Calculated properties

| Crystal | Space group | Case | Functional | Remark | Result |
|---|---|---|---|---|---|
| hexagonal NiZr4C3 | P6_3/mmc, #194 | - | r2SCAN+rVV10 | - | N(E) within ~0.4 eV of E_F 0.301 states/eV per atom |
| Si2N2O | Cmc21 | Au substituting for Si, 1 in 16 | HISS | - | calculated widest DOS gap near the Fermi level E_F 3.841 eV; calculated energy of the lowest unoccupied state relative to the highest occupied state 2.334 eV; total spin moment per cell 1 μ_B; maximum atom-resolved spin moment 0.332 μ_B |
| monoclinic Mo2S2SeTe | C2/m, #12 | - | LDA | - | m_e* 0.78 m0 |
| tetragonal NiHfGe2 (100) surface | P4/nmm, #129 | 5.7 Å thick | r2SCAN | - | N(E) within ~0.2 eV of E_F 0.566 states/eV per atom |
| tetragonal PbZr3O8 | I-42m, #121 | Va_Zr× (8-fold site), pure-element reservoirs, 24-atom supercell | r2SCAN | - | formation energy E_f 17.18 eV |
| BaSrZnSeO6 | F-43m | - | BEEF-vdW | - | Debye characteristic temperature from elastic data 433.5 K |
| ε-Al8Fe5 | - | Mo_Al (12-fold site), 1 of 16 replaced | r2SCAN | doubtful | total spin moment per cell 19.78 μ_B |
| tetragonal AgPd2Ti2 (100) surface | P4/mbm, #127 | 14.8 Å thick | r2SCAN+D3(BJ)-ATM | - | N(E) within ~0.2 eV of E_F 1.030 states/eV per atom |